First-principles data

hexagonal ZrY2Mg6 (10-10) surface (P6/mmm, no. 191), 7.7 Å film
functional: HSE06 hybrid DFT
density of electronic states g(E) within roughly 0.2 eV on either side of the Fermi level: 0.940 states/eV per atom

rhombohedral ZnPt4Hf2Mg (10-10) surface (R-3m, no. 166), 6.5 Å film
functional: DFT-LDA
density of electronic states g(E) within roughly 0.2 eV on either side of the Fermi level: 0.506 states/eV per atom

tetragonal Al2Ir2La (100) surface (P4/nmm, no. 129), 12.8 Å film
functional: optB88-vdW
density of electronic states g(E) within roughly 0.2 eV on either side of the Fermi level: 0.576 states/eV per atom

CoLaGe2, (001)-oriented slab, about 8 Å thick, with Cu for the outermost Co
functional: HSE06 hybrid DFT
density of electronic states g(E) within roughly 0.2 eV on either side of the Fermi level: 0.313 states/eV per atom